Relaxed structures from a DFT study of Co on Al's site at the threading mixed (a+c) dislocation in AlN (P63mc)

They can include metastable forms and reference structures, such as a clean host or a free molecule. Learned potentials proposed many of the starting structures, and made any amorphous part.

The defect in the dipole's cell (Al335CoN336, charge -2, net moment 2 μB), relaxed in r2SCAN:
672
Lattice="18.421 -18.8895 1.8583 18.7425 18.8895 -2.6399 0 0 9.9566" pbc="T T T"
N 16.735 11.736 -1.456
N 22.903 11.658 -1.536
Al 27.494 7.231 -1.399
N 19.845 11.699 -1.413
Al 25.943 9.852 -1.261
N 21.575 14.378 -1.264
N 15.402 14.485 -1.27
Al 13.513 9.951 -1.154
N 18.505 14.423 -1.213
Al 24.438 7.209 -1.078
Al 26.071 4.578 -1.049
Al 15.115 7.211 -0.999
Al 22.879 9.874 -0.993
Al 24.467 12.521 -1.009
N 20.395 17.101 -0.954
Al 18.261 7.219 -0.883
Al 21.369 7.205 -0.91
Al 16.662 9.924 -0.933
Al 19.79 9.899 -0.883
Al 15.164 12.655 -0.901
N 17.313 17.161 -0.93
Al 27.878 2.024 -0.793
Al 16.834 4.521 -0.8
Al 19.958 4.522 -0.775
Al 23.037 4.521 -0.85
Al 18.308 12.605 -0.774
Al 21.411 12.572 -0.809
Al 31.375 1.283 -0.698
Al 24.839 1.848 -0.697
Al 34.49 1.005 -0.624
Al 18.678 1.823 -0.587
Al 21.765 1.82 -0.619
Al 20.081 15.286 -0.552
Al 16.977 15.332 -0.549
Al 26.672 -0.818 -0.448
N 31.882 4.687 -0.275
Al 18.897 18.009 -0.251
Al 9.439 0.457 -0.072
Al 33.417 3.713 -0.081
Al 28.756 -3.495 -0.016
N 7.093 4.412 -0.016
Al 6.549 0.778 0.059
Al 3.491 0.866 0.072
N 30.602 -4.247 0.197
Al 13.181 -3.68 0.241
N 29.003 4.626 0.347
N 8.834 7.091 0.295
Al 5.428 3.538 0.391
N 10.403 9.894 0.433
Al 30.429 -6.13 0.528
N 10.377 4.268 0.482
N 27.45 7.244 0.481
N 8.726 -4.669 0.645
Al 8.62 3.439 0.603
N 11.968 7.113 0.649
N 25.905 9.879 0.624
Al 11.772 -6.376 0.72
Al 7.196 6.21 0.696
N 7.18 -7.278 0.802
Al 30.575 3.823 0.76
N 26.057 4.56 0.833
N 24.419 7.212 0.809
N 13.531 9.934 0.764
N 32.658 -1.541 0.947
Al 29.03 6.382 0.903
N 15.131 7.192 0.914
N 22.857 9.89 0.899
N 24.419 12.559 0.879
Al 10.261 -9.025 0.988
Al 10.279 -3.878 1.014
N 13.677 4.413 0.963
N 23.042 4.512 1.043
Al 10.366 6.133 1.04
N 18.272 7.212 1.021
N 21.368 7.204 0.986
N 16.671 9.929 0.975
N 19.785 9.908 1.016
N 15.16 12.669 1.005
Al 32.237 -3.427 1.051
N 27.918 1.952 1.092
N 16.854 4.498 1.107
N 19.972 4.51 1.126
Al 27.479 8.999 1.051
N 18.294 12.623 1.129
N 21.38 12.598 1.088
Al 8.75 -6.418 1.215
N 5.831 -4.577 1.178
N 31.38 1.448 1.2
N 24.853 1.83 1.201
Al 11.939 8.984 1.189
N 29.562 -0.546 1.299
N 34.49 1.047 1.283
N 12.497 1.614 1.329
N 15.601 1.766 1.311
N 18.695 1.805 1.315
N 21.779 1.807 1.282
Al 25.988 6.343 1.312
N 20.029 15.322 1.347
N 26.648 -0.831 1.444
Al 27.633 3.74 1.39
Al 13.556 6.268 1.416
Al 24.413 8.984 1.378
Al 13.507 11.791 1.367
N 16.923 15.361 1.35
N 7.795 -1.971 1.505
N 20.513 -0.903 1.515
N 23.59 -0.896 1.481
Al 12.156 3.448 1.539
Al 22.93 6.307 1.543
Al 15.075 9.033 1.464
N 4.729 -1.837 1.617
N 11.314 -1.333 1.634
N 14.346 -0.992 1.636
N 17.431 -0.914 1.562
Al 34.258 -0.796 1.649
Al 24.616 3.633 1.629
Al 16.713 6.322 1.598
Al 19.839 6.316 1.634
Al 18.22 9.021 1.59
Al 21.333 8.993 1.56
Al 16.685 11.74 1.62
Al 22.913 11.653 1.552
N 18.851 18.051 1.647
N 22.321 -14.389 1.714
N 19.209 -14.336 1.734
Al 7.389 -3.752 1.74
N 19.233 -3.61 1.743
N 22.324 -3.616 1.705
N 25.44 -3.593 1.728
Al 31.316 -0.523 1.749
Al 15.319 3.59 1.715
Al 21.548 3.614 1.743
Al 19.827 11.692 1.666
Al 15.226 14.48 1.726
N 9.411 0.487 1.792
Al 26.455 0.986 1.84
Al 18.449 3.619 1.77
N 33.393 3.794 1.791
Al 21.545 14.358 1.819
N 16.159 -14.262 1.896
N 20.931 -11.686 1.873
N 24.076 -11.74 1.925
N 22.545 -9.022 1.924
N 20.933 -6.316 1.863
N 24.055 -6.326 1.884
N 16.17 -3.63 1.864
N 28.604 -3.482 1.89
N 6.557 0.815 1.95
Al 23.365 0.916 1.912
Al 29.532 1.317 1.871
Al 18.442 14.398 1.854
Al 18.834 -17.977 1.961
N 17.838 -11.641 1.979
N 19.429 -8.99 1.957
N 25.689 -9.036 2.036
N 17.841 -6.305 1.96
N 27.208 -6.283 2.036
Al 4.4 -3.646 1.995
Al 14.124 0.84 2.009
N 3.509 0.895 1.972
Al 17.193 0.903 1.985
Al 20.277 0.909 1.96
Al 33.018 2.014 2.033
N 16.346 -8.975 2.138
N 13.153 -3.756 2.108
Al 25.188 -1.771 2.142
Al 28.27 -1.654 2.109
Al 17.265 17.118 2.14
Al 20.355 17.073 2.119
Al 20.73 -15.298 2.221
N 14.78 -6.338 2.191
Al 19.013 -1.799 2.197
Al 22.097 -1.8 2.156
Al 11.171 0.527 2.178
Al 17.664 -15.255 2.306
N 14.774 -11.602 2.261
Al 15.943 -1.82 2.281
Al 9.48 -1.474 2.335
Al 6.34 -1.019 2.287
Al 3.239 -0.926 2.349
N 5.449 3.569 2.299
Al 22.474 -12.617 2.424
N 30.411 -6.224 2.415
Al 17.738 -4.503 2.45
Al 20.808 -4.505 2.36
Al 23.922 -4.497 2.359
Al 12.896 -1.967 2.399
Al 19.375 -12.58 2.456
Al 20.985 -9.901 2.508
Al 24.106 -9.928 2.544
N 13.272 -8.972 2.46
Al 19.406 -7.197 2.52
Al 22.507 -7.21 2.477
Al 27.076 -4.424 2.454
N 8.629 3.435 2.491
N 30.432 3.743 2.533
Al 17.904 -9.877 2.623
Al 25.65 -7.194 2.568
N 11.721 -6.344 2.599
N 7.219 6.219 2.606
Al 16.321 -12.534 2.653
N 11.732 -11.597 2.683
Al 27.248 -9.945 2.734
Al 16.348 -7.2 2.697
Al 14.72 -4.549 2.658
Al 8.186 1.597 2.651
Al 5.104 1.741 2.662
Al 2.019 1.799 2.67
Al 28.802 -7.13 2.832
N 10.152 -3.665 2.785
Al 31.968 4.623 2.836
N 28.963 6.365 2.784
Al 14.845 -9.854 2.891
N 10.211 -8.997 2.869
Al 30.35 -4.332 2.895
N 27.429 8.981 2.935
Al 13.301 -7.21 3.021
N 32.167 -3.428 2.968
Al 7.095 4.377 3.047
N 10.42 6.125 2.963
Al 13.301 -12.486 3.059
N 8.695 -6.364 3.094
Al 11.709 -4.557 3.115
N 11.974 8.964 3.106
N 25.932 6.318 3.198
Al 11.793 -9.859 3.28
N 27.529 3.682 3.255
N 13.587 6.247 3.327
N 24.376 8.97 3.267
N 13.548 11.814 3.272
N 12.143 3.451 3.433
N 22.89 6.287 3.438
Al 8.805 7.092 3.357
N 15.098 9.029 3.373
N 22.9 11.659 3.442
Al 10.268 -7.252 3.463
N 34.205 -0.776 3.537
N 24.548 3.601 3.52
Al 29.105 4.613 3.47
N 16.712 6.306 3.503
N 19.816 6.3 3.534
N 18.222 9.02 3.493
N 21.317 8.987 3.457
Al 10.371 9.92 3.506
N 16.709 11.762 3.527
N 7.29 -3.667 3.605
N 31.293 -0.528 3.618
N 15.299 3.565 3.622
N 21.498 3.586 3.642
Al 10.425 4.308 3.569
Al 27.494 7.23 3.579
N 19.837 11.704 3.566
N 26.399 0.962 3.74
N 18.414 3.593 3.674
Al 11.952 7.144 3.711
Al 25.943 9.852 3.718
N 21.567 14.379 3.713
N 15.31 14.555 3.672
Al 8.842 -4.628 3.763
N 23.307 0.884 3.813
N 29.501 1.301 3.754
Al 13.495 9.981 3.826
N 18.485 14.428 3.757
N 18.849 -17.946 3.864
Al 7.225 -7.262 3.9
N 4.333 -3.6 3.886
N 14.096 0.803 3.905
N 17.154 0.868 3.884
N 20.228 0.877 3.861
N 33.009 2.05 3.908
Al 26.069 4.579 3.929
Al 24.437 7.209 3.9
N 25.129 -1.801 4.043
N 28.207 -1.666 3.993
Al 32.583 -1.723 3.999
Al 13.655 4.464 4.024
Al 15.11 7.221 3.978
Al 16.65 9.94 4.043
Al 22.877 9.874 3.985
Al 24.465 12.521 3.969
N 20.388 17.103 4.021
N 17.301 17.17 4.044
N 20.746 -15.272 4.124
N 18.964 -1.832 4.096
N 22.042 -1.831 4.057
N 11.153 0.555 4.053
Al 23.034 4.523 4.128
Al 18.257 7.224 4.094
Al 21.367 7.206 4.068
Al 19.786 9.902 4.094
Al 15.123 12.701 4.068
N 17.67 -15.224 4.202
N 15.898 -1.86 4.177
N 9.424 -1.375 4.236
N 6.284 -0.966 4.19
N 3.186 -0.88 4.249
Al 27.874 2.02 4.179
Al 16.832 4.524 4.177
Al 19.956 4.524 4.203
Al 18.299 12.611 4.205
Al 21.408 12.573 4.169
N 22.482 -12.599 4.327
Al 5.838 -4.599 4.276
N 17.687 -4.532 4.343
N 20.76 -4.53 4.259
N 23.864 -4.526 4.262
N 26.978 -4.478 4.338
N 12.875 -2.022 4.278
Al 34.458 0.969 4.34
Al 31.366 1.25 4.273
Al 24.831 1.852 4.28
N 19.372 -12.562 4.352
N 20.973 -9.897 4.408
N 19.372 -7.209 4.416
N 22.481 -7.225 4.38
Al 29.552 -0.522 4.407
Al 12.499 1.685 4.398
Al 15.586 1.8 4.386
Al 18.675 1.825 4.391
Al 21.76 1.822 4.36
Al 16.967 15.344 4.418
Al 20.075 15.287 4.422
N 16.306 -12.508 4.539
N 17.879 -9.87 4.515
N 24.107 -9.932 4.451
N 25.629 -7.224 4.478
N 14.654 -4.585 4.542
Al 26.633 -0.803 4.535
N 8.136 1.657 4.542
Al 17.357 -17.037 4.59
N 16.301 -7.213 4.585
Al 7.74 -2.044 4.604
Al 17.417 -0.889 4.64
Al 20.496 -0.887 4.593
Al 23.573 -0.88 4.563
N 1.976 1.841 4.57
N 5.064 1.787 4.562
N 27.263 -9.972 4.65
N 28.788 -7.18 4.738
N 30.082 -4.405 4.694
Al 4.691 -1.869 4.694
Al 11.285 -1.21 4.729
Al 14.334 -0.948 4.711
N 31.882 4.676 4.702
Al 18.894 18.012 4.728
Al 19.243 -14.373 4.817
Al 22.341 -14.418 4.789
N 14.806 -9.855 4.777
Al 19.222 -3.593 4.823
Al 22.303 -3.6 4.782
Al 25.407 -3.576 4.819
N 13.262 -12.485 4.935
N 13.243 -7.236 4.904
Al 20.929 -6.303 4.941
Al 16.17 -3.604 4.949
Al 28.516 -3.481 4.938
Al 9.437 0.457 4.907
Al 33.414 3.697 4.893
Al 16.213 -14.309 4.989
Al 20.947 -11.699 4.951
Al 24.074 -11.747 4.994
Al 19.443 -8.988 5.039
Al 22.544 -9.017 4.998
Al 17.849 -6.292 5.044
Al 24.04 -6.305 4.957
N 11.624 -4.636 4.983
Al 6.546 0.778 5.038
N 7.092 4.412 4.963
Al 17.873 -11.658 5.066
Al 25.674 -9.025 5.103
Al 27.178 -6.239 5.104
Al 3.485 0.866 5.05
N 11.746 -9.876 5.161
Al 16.375 -8.975 5.227
Al 13.18 -3.68 5.22
N 10.21 -7.281 5.342
Al 14.802 -6.32 5.286
N 29.016 4.617 5.33
N 8.834 7.093 5.275
Al 14.832 -11.625 5.356
Al 5.427 3.537 5.37
N 10.4 9.902 5.423
Al 30.31 -6.064 5.492
N 10.378 4.269 5.462
N 27.453 7.241 5.459
Al 13.316 -8.987 5.555
N 8.725 -4.669 5.624
Al 8.619 3.44 5.581
N 11.969 7.117 5.628
N 25.907 9.877 5.602
Al 11.772 -6.376 5.698
Al 30.585 3.789 5.743
Al 7.196 6.211 5.676
N 13.542 9.939 5.74
Al 11.792 -11.628 5.783
N 7.178 -7.277 5.781
N 26.056 4.563 5.809
N 24.419 7.212 5.787
N 32.62 -1.57 5.921
N 13.677 4.414 5.941
Al 29.035 6.376 5.879
N 15.133 7.193 5.89
N 22.858 9.889 5.877
N 24.423 12.558 5.857
Al 10.261 -9.025 5.967
Al 10.279 -3.878 5.993
N 23.04 4.514 6.021
Al 10.367 6.135 6.018
N 18.272 7.212 5.998
N 21.368 7.204 5.964
Al 27.481 8.996 6.029
N 16.675 9.929 5.951
N 19.788 9.906 5.994
N 15.193 12.705 5.98
N 27.912 1.96 6.065
N 16.853 4.498 6.085
N 19.971 4.51 6.104
N 18.309 12.625 6.108
N 21.387 12.597 6.065
Al 8.749 -6.418 6.193
N 5.828 -4.577 6.156
N 34.473 1.052 6.246
N 31.365 1.478 6.164
N 24.845 1.839 6.178
Al 11.945 8.994 6.162
N 29.54 -0.517 6.284
N 12.496 1.615 6.307
N 15.6 1.766 6.289
N 18.693 1.805 6.294
N 21.776 1.808 6.26
Al 25.989 6.344 6.29
Al 13.52 11.812 6.322
N 20.061 15.325 6.322
N 17.017 15.378 6.322
Al 32.323 -3.375 6.409
N 26.617 -0.795 6.425
Al 27.632 3.745 6.363
Al 13.557 6.269 6.394
Al 15.079 9.033 6.439
Al 24.414 8.983 6.356
N 17.314 -16.998 6.486
N 7.794 -1.97 6.483
N 17.429 -0.914 6.541
N 20.508 -0.903 6.494
N 23.579 -0.894 6.462
Al 12.157 3.448 6.517
Al 22.93 6.308 6.522
Al 21.335 8.992 6.539
Al 22.918 11.651 6.53
N 4.726 -1.836 6.594
N 11.313 -1.332 6.613
N 14.345 -0.992 6.614
Al 34.249 -0.789 6.615
Al 24.614 3.638 6.608
Al 16.714 6.322 6.575
Al 19.839 6.316 6.612
Al 18.223 9.02 6.567
Al 16.7 11.736 6.59
Al 19.837 11.688 6.645
N 18.881 18.06 6.626
N 22.319 -14.391 6.693
N 19.204 -14.34 6.713
Al 7.388 -3.752 6.717
N 19.227 -3.611 6.723
N 22.306 -3.618 6.686
N 25.389 -3.595 6.721
N 28.377 -3.376 6.737
Al 31.294 -0.521 6.72
Al 15.319 3.59 6.693
Al 18.448 3.619 6.749
Al 21.547 3.614 6.721
N 20.928 -6.318 6.842
N 16.167 -3.631 6.842
N 9.411 0.487 6.77
Al 26.446 1.005 6.822
N 33.392 3.796 6.768
Al 18.496 14.397 6.839
Al 21.564 14.356 6.797
Al 15.401 14.482 6.797
Al 18.822 -17.983 6.939
N 16.155 -14.269 6.873
N 20.929 -11.689 6.851
N 24.076 -11.74 6.904
N 19.428 -8.992 6.936
N 22.542 -9.025 6.902
N 17.839 -6.306 6.939
N 24.046 -6.328 6.863
N 6.556 0.816 6.928
N 3.507 0.896 6.949
Al 20.276 0.909 6.939
Al 23.363 0.917 6.891
Al 29.523 1.331 6.853
N 17.836 -11.644 6.958
N 25.688 -9.035 7.015
N 27.197 -6.267 7.019
Al 4.397 -3.646 6.972
Al 14.123 0.84 6.987
Al 17.192 0.903 6.964
Al 33.013 2.017 7.015
N 16.345 -8.977 7.116
N 13.153 -3.756 7.086
Al 22.092 -1.801 7.136
Al 25.184 -1.77 7.118
Al 28.246 -1.635 7.081
Al 17.305 17.133 7.12
Al 20.374 17.074 7.099
Al 20.726 -15.3 7.199
N 14.773 -11.605 7.24
N 14.779 -6.339 7.17
Al 19.011 -1.799 7.177
Al 11.171 0.528 7.156
Al 17.658 -15.265 7.282
Al 20.8 -4.507 7.341
Al 23.903 -4.501 7.344
Al 15.942 -1.82 7.26
Al 9.48 -1.474 7.313
Al 6.339 -1.018 7.265
Al 3.237 -0.926 7.326
N 5.449 3.57 7.277
Al 19.373 -12.583 7.434
Al 22.473 -12.617 7.402
N 13.272 -8.973 7.439
N 30.409 -6.245 7.386
Al 17.735 -4.504 7.429
Al 27.085 -4.398 7.438
Al 12.895 -1.967 7.377
Al 20.983 -9.903 7.487
Al 24.107 -9.927 7.522
Al 19.404 -7.199 7.498
Al 22.504 -7.213 7.455
Al 25.65 -7.189 7.541
N 8.629 3.436 7.469
N 30.434 3.744 7.522
Al 16.32 -12.539 7.631
Al 17.902 -9.88 7.602
N 11.721 -6.345 7.577
Al 14.719 -4.55 7.636
Al 8.186 1.598 7.629
Al 5.103 1.742 7.64
Al 2.017 1.8 7.648
N 7.221 6.224 7.585
N 11.734 -11.6 7.661
Al 27.249 -9.94 7.715
Al 16.347 -7.202 7.675
N 10.213 -8.999 7.847
Al 28.812 -7.101 7.8
N 10.153 -3.665 7.762
Al 31.968 4.628 7.814
N 28.963 6.367 7.761
Al 14.845 -9.857 7.869
N 10.421 6.126 7.94
N 27.43 8.981 7.913
Al 13.3 -12.496 8.035
Al 13.302 -7.212 7.999
Al 7.096 4.379 8.026
N 8.697 -6.365 8.072
Al 11.71 -4.558 8.093
Co 30.815 -4.396 8.083
N 11.983 8.962 8.08
N 32.495 -3.235 8.241
N 27.528 3.681 8.23
N 25.933 6.317 8.177
N 24.377 8.97 8.245
N 13.6 11.768 8.244
Al 11.794 -9.862 8.258
N 13.588 6.245 8.305
Al 8.809 7.098 8.335
Al 10.269 -7.254 8.441
N 12.143 3.451 8.411
Al 29.101 4.616 8.444
N 22.891 6.286 8.416
N 15.111 9.013 8.351
N 21.32 8.985 8.435
N 34.287 -0.704 8.506
N 24.55 3.599 8.5
Al 10.425 4.308 8.547
N 16.716 6.3 8.481
N 19.819 6.297 8.513
N 18.231 9.011 8.471
Al 10.391 9.93 8.477
N 7.294 -3.668 8.583
N 31.333 -0.476 8.582
N 15.3 3.564 8.6
N 21.501 3.584 8.62
Al 8.845 -4.629 8.74
N 26.412 0.958 8.727
N 29.508 1.315 8.741
N 18.416 3.591 8.653
Al 11.952 7.142 8.687
N 18.843 -17.944 8.841
N 20.232 0.876 8.84
N 23.315 0.882 8.793
Al 7.228 -7.264 8.877
N 4.345 -3.6 8.863
N 14.097 0.803 8.883
N 17.156 0.868 8.863
N 33.025 2.069 8.898
N 22.056 -1.832 9.038
N 25.159 -1.801 9.024
N 28.27 -1.685 8.997
Al 32.699 -1.561 9.025
N 11.154 0.555 9.031
Al 13.655 4.462 9.002
N 20.745 -15.271 9.101
N 18.969 -1.833 9.076
N 17.667 -15.224 9.177
N 20.774 -4.529 9.24
N 15.9 -1.86 9.156
N 9.426 -1.376 9.215
N 6.29 -0.966 9.167
N 3.198 -0.878 9.227
N 19.373 -12.561 9.33
N 22.484 -12.597 9.305
Al 5.846 -4.601 9.253
N 17.692 -4.531 9.322
N 23.907 -4.524 9.251
N 12.877 -2.022 9.256
N 20.975 -9.896 9.386
N 24.112 -9.927 9.43
N 19.376 -7.207 9.394
N 22.491 -7.221 9.359
N 27.134 -4.451 9.37
Al 29.591 -0.509 9.375
Al 12.5 1.685 9.376
Al 15.587 1.799 9.364
N 16.307 -12.508 9.517
N 17.88 -9.869 9.493
N 25.654 -7.211 9.456
N 14.656 -4.585 9.52
Al 23.592 -0.884 9.539
N 8.138 1.657 9.52
N 1.985 1.845 9.548
N 5.068 1.788 9.54
Al 17.349 -17.036 9.563
N 27.273 -9.957 9.631
N 16.303 -7.212 9.564
Al 7.743 -2.045 9.582
Al 17.42 -0.89 9.619
Al 20.504 -0.888 9.571
N 28.852 -7.13 9.727
Al 4.7 -1.869 9.672
Al 11.286 -1.21 9.707
Al 14.336 -0.948 9.69
Al 19.241 -14.373 9.795
Al 22.34 -14.417 9.767
N 14.807 -9.854 9.755
Al 19.23 -3.593 9.802
Al 22.326 -3.6 9.76
Al 25.474 -3.572 9.784
N 13.262 -12.483 9.912
Al 20.947 -11.698 9.93
N 13.244 -7.235 9.883
Al 20.934 -6.303 9.919
Al 24.054 -6.305 9.936
Al 16.173 -3.604 9.928
Al 16.213 -14.308 9.967
Al 17.874 -11.658 10.044
Al 24.075 -11.744 9.973
Al 19.444 -8.987 10.017
Al 22.546 -9.015 9.977
Al 17.851 -6.292 10.022
N 11.625 -4.635 9.961
N 11.746 -9.875 10.139
Al 25.68 -9.019 10.083
Al 27.211 -6.242 10.089
Al 16.376 -8.974 10.205
Al 14.832 -11.624 10.333
N 10.211 -7.281 10.32
Al 14.803 -6.32 10.264
Al 13.316 -8.986 10.533
Al 11.792 -11.627 10.76
N 17.333 -16.98 11.463
